α-SnO (P4/nmm) was studied in LDA, where its N(E) within ~0.2 eV of EF equals 0.067 states/eV per atom.